Computed values

melt-quenched amorphous La–Sc–Hf–O–N (16.9 at.% La, 14.7 at.% Sc, 11.7 at.% Hf, 28.3 at.% O and 28.3 at.% N) by r2SCAN+rVV10 (remark: a learned potential made the glass) -> mass density 6.525 g/cc, Young's modulus of elasticity 111 GPa, avg. CN of cations 5.65, average bond distance 2.298 Å, formation energy per atom -2.66 eV per atom
melt-quenched amorphous Sn–Si–Mg–O (21.8 at.% Sn, 7.7 at.% Si, 5.6 at.% Mg and 64.8 at.% O) by r2SCAN+rVV10 (remark: a learned potential made the glass) -> mass density 5.262 g/cc, Young's modulus of elasticity 107 GPa, avg. CN of cations 5.30, average bond distance 1.988 Å, formation energy per atom -2.14 eV per atom
melt-quenched amorphous Y–Zr–O (29.9 at.% Y, 8.4 at.% Zr and 61.7 at.% O) by r2SCAN+rVV10 (remark: a learned potential made the glass) -> mass density 5.114 g/cc, Young's modulus of elasticity 103 GPa, avg. CN of cations 6.08, average bond distance 2.249 Å, formation energy per atom -3.78 eV per atom
melt-quenched amorphous Zn–Ga–Sn–O (23.3 at.% Zn, 17.1 at.% Ga, 3.5 at.% Sn and 56 at.% O) by r2SCAN+rVV10 (remark: a learned potential made the glass) -> mass density 5.568 g/cc, Young's modulus of elasticity 104 GPa, avg. CN of cations 4.48, average bond distance 1.957 Å, formation energy per atom -1.77 eV per atom
melt-quenched amorphous GeSbTe (atomic ratio Ge:Sb:Te = 27:40:33) by r2SCAN+rVV10 (remark: a learned potential made the glass) -> mass density 5.828 g/cc, Young's modulus of elasticity 31.4 GPa, ⟨CN⟩ 3.06, average bond distance 2.769 Å, formation energy per atom 0.0873 eV per atom
amorphous Fe48B25Si14Co13 by r2SCAN meta-GGA (remark: a learned potential made the glass) -> mass density 6.831 g/cc, ⟨CN⟩ 11.6, average bond distance 2.408 Å, formation energy per atom -0.0594 eV per atom
melt-quenched amorphous Al–La–Y–Hf–O–N (22.1 at.% Al, 7.9 at.% La, 7.5 at.% Y, 4.2 at.% Hf, 46.1 at.% O and 12.3 at.% N) by r2SCAN+rVV10 (remark: a learned potential made the glass) -> mass density 4.966 g/cc, Young's modulus of elasticity 116 GPa, avg. CN of cations 5.16, average bond distance 2.128 Å, formation energy per atom -3.04 eV per atom
melt-quenched amorphous Al–Nb–O (21.1 at.% Al, 13.5 at.% Nb and 65.4 at.% O) by r2SCAN+rVV10 (remark: a learned potential made the glass) -> mass density 3.935 g/cc, Young's modulus of elasticity 125 GPa, avg. CN of cations 5.08, average bond distance 1.888 Å, formation energy per atom -3.05 eV per atom
melt-quenched amorphous GeSbTe (atomic ratio Ge:Sb:Te = 31:34:35) by r2SCAN+rVV10 (remark: a learned potential made the glass) -> mass density 5.766 g/cc, Young's modulus of elasticity 32.1 GPa, ⟨CN⟩ 3.04, average bond distance 2.740 Å, formation energy per atom 0.0832 eV per atom
melt-quenched amorphous Si–Mg–B–O (15.5 at.% Si, 13.9 at.% Mg, 10.3 at.% B and 60.3 at.% O) by r2SCAN+rVV10 (remark: a learned potential made the glass) -> mass density 2.513 g/cc, Young's modulus of elasticity 74.9 GPa, avg. CN of cations 4.11, average bond distance 1.752 Å, formation energy per atom -2.86 eV per atom
melt-quenched amorphous Si–B–Zn–O (24.3 at.% Si, 6.2 at.% B, 5.8 at.% Zn and 63.7 at.% O) by r2SCAN+rVV10 (remark: a learned potential made the glass) -> mass density 2.400 g/cc, Young's modulus of elasticity 47.9 GPa, avg. CN of cations 3.76, average bond distance 1.641 Å, formation energy per atom -2.70 eV per atom
amorphous Sn60Zn25W15 oxide by r2SCAN+rVV10 (remark: a learned potential made the glass) -> mass density 6.426 g/cc, Young's modulus of elasticity 97.2 GPa, avg. CN of cations 5.50, average bond distance 2.025 Å, formation energy per atom -1.80 eV per atom
amorphous Ga40Zn32Zr28 oxide by r2SCAN+rVV10 (remark: a learned potential made the glass) -> mass density 5.369 g/cc, Young's modulus of elasticity 109 GPa, avg. CN of cations 4.97, average bond distance 2.003 Å, formation energy per atom -2.43 eV per atom
melt-quenched amorphous Si–P–Zn–Al–O (12.8 at.% Si, 8.9 at.% P, 8.2 at.% Zn, 5.7 at.% Al and 64.5 at.% O) by r2SCAN+rVV10 (remark: a learned potential made the glass) -> mass density 2.818 g/cc, Young's modulus of elasticity 59.2 GPa, avg. CN of cations 4.05, average bond distance 1.706 Å, formation energy per atom -2.61 eV per atom
melt-quenched amorphous InGeTeSe (atomic ratio In:Ge:Te:Se = 20:9:31:40) by r2SCAN+rVV10 (remark: a learned potential made the glass) -> mass density 5.362 g/cc, Young's modulus of elasticity 24.3 GPa, ⟨CN⟩ 3.03, average bond distance 2.668 Å, formation energy per atom -0.274 eV per atom
amorphous Ge26Si7Sb5S49.6Se12.4 by a learned potential -> mass density 3.097 g/cc, atomic density 35.44 atoms/nm³, ⟨r⟩ 2.70
amorphous Sb25Ga11Te64 by r2SCAN+rVV10 (remark: a learned potential made the glass) -> mass density 5.666 g/cc, Young's modulus of elasticity 20.9 GPa, ⟨CN⟩ 2.75, average bond distance 2.813 Å, formation energy per atom -0.0730 eV per atom
melt-quenched amorphous AsSe (atomic ratio As:Se = 27:73) by r2SCAN+rVV10 (remark: a learned potential made the glass) -> mass density 4.368 g/cc, Young's modulus of elasticity 13.6 GPa, ⟨CN⟩ 2.27, average bond distance 2.408 Å, formation energy per atom 0.00662 eV per atom
melt-quenched amorphous Zr–Zn–Hf–Ta–O (16.7 at.% Zr, 10.9 at.% Zn, 5.1 at.% Hf, 3.6 at.% Ta and 63.6 at.% O) by r2SCAN+rVV10 (remark: a learned potential made the glass) -> mass density 6.498 g/cc, Young's modulus of elasticity 123 GPa, avg. CN of cations 5.82, average bond distance 2.079 Å, formation energy per atom -3.13 eV per atom
amorphous Mo72Ti16Y12 by r2SCAN meta-GGA (remark: a learned potential made the glass) -> mass density 8.124 g/cc, ⟨CN⟩ 12.7, average bond distance 2.966 Å, formation energy per atom 0.269 eV per atom
melt-quenched amorphous Hf–Si–Ti–Ba–O (20.6 at.% Hf, 7.2 at.% Si, 3.4 at.% Ti, 3.1 at.% Ba and 65.6 at.% O) by r2SCAN+rVV10 (remark: a learned potential made the glass) -> mass density 6.869 g/cc, Young's modulus of elasticity 108 GPa, avg. CN of cations 5.90, average bond distance 2.115 Å, formation energy per atom -3.49 eV per atom
melt-quenched amorphous InSe (atomic ratio In:Se = 16:84) by r2SCAN+rVV10 (remark: a learned potential made the glass) -> mass density 4.776 g/cc, Young's modulus of elasticity 18.9 GPa, ⟨CN⟩ 2.66, average bond distance 2.545 Å, formation energy per atom -0.153 eV per atom
melt-quenched amorphous Al–Sn–In–O (14.8 at.% Al, 14.8 at.% Sn, 7.4 at.% In and 63 at.% O) by r2SCAN+rVV10 (remark: a learned potential made the glass) -> mass density 5.501 g/cc, Young's modulus of elasticity 137 GPa, avg. CN of cations 5.34, average bond distance 1.998 Å, formation energy per atom -2.29 eV per atom
melt-quenched amorphous Nb–La–Hf–O (15.1 at.% Nb, 11.5 at.% La, 6.2 at.% Hf and 67.3 at.% O) by r2SCAN+rVV10 (remark: a learned potential made the glass) -> mass density 6.155 g/cc, Young's modulus of elasticity 87.2 GPa, avg. CN of cations 6.58, average bond distance 2.232 Å, formation energy per atom -3.37 eV per atom
melt-quenched amorphous Si–Ca–Al–O–N (20.6 at.% Si, 12.2 at.% Ca, 9.3 at.% Al, 38.8 at.% O and 19.1 at.% N) by r2SCAN+rVV10 (remark: a learned potential made the glass) -> mass density 2.877 g/cc, Young's modulus of elasticity 113 GPa, avg. CN of cations 4.62, average bond distance 1.989 Å, formation energy per atom -2.52 eV per atom
melt-quenched amorphous InGeSe (atomic ratio In:Ge:Se = 17:16:67) by r2SCAN+rVV10 (remark: a learned potential made the glass) -> mass density 4.829 g/cc, Young's modulus of elasticity 22.8 GPa, ⟨CN⟩ 2.98, average bond distance 2.528 Å, formation energy per atom -0.331 eV per atom
amorphous Nb45Ta33Hf22 oxide by r2SCAN+rVV10 (remark: a learned potential made the glass) -> mass density 6.077 g/cc, Young's modulus of elasticity 83.2 GPa, avg. CN of cations 5.67, average bond distance 1.987 Å, formation energy per atom -3.06 eV per atom
amorphous Hf82La13Si5 oxide by r2SCAN+rVV10 (remark: a learned potential made the glass) -> mass density 8.504 g/cc, Young's modulus of elasticity 127 GPa, avg. CN of cations 6.26, average bond distance 2.142 Å, formation energy per atom -3.70 eV per atom
melt-quenched amorphous Zr–Si–O–N (24 at.% Zr, 10.8 at.% Si, 56.8 at.% O and 8.5 at.% N) by r2SCAN+rVV10 (remark: a learned potential made the glass) -> mass density 4.537 g/cc, Young's modulus of elasticity 116 GPa, avg. CN of cations 5.49, average bond distance 2.025 Å, formation energy per atom -3.13 eV per atom
amorphous Hf77Nb23 oxide by r2SCAN+rVV10 (remark: a learned potential made the glass) -> mass density 8.178 g/cc, Young's modulus of elasticity 129 GPa, avg. CN of cations 6.37, average bond distance 2.080 Å, formation energy per atom -3.50 eV per atom
melt-quenched amorphous Si–Al–Ti–O (23.3 at.% Si, 8.7 at.% Al, 2.8 at.% Ti and 65.2 at.% O) by r2SCAN+rVV10 (remark: a learned potential made the glass) -> mass density 2.409 g/cc, Young's modulus of elasticity 70.0 GPa, avg. CN of cations 4.08, average bond distance 1.676 Å, formation energy per atom -3.02 eV per atom
melt-quenched amorphous Si–Zr–O (16.7 at.% Si, 16.7 at.% Zr and 66.7 at.% O) by r2SCAN+rVV10 (remark: a learned potential made the glass) -> mass density 3.723 g/cc, Young's modulus of elasticity 90.6 GPa, avg. CN of cations 5.01, average bond distance 1.915 Å, formation energy per atom -3.27 eV per atom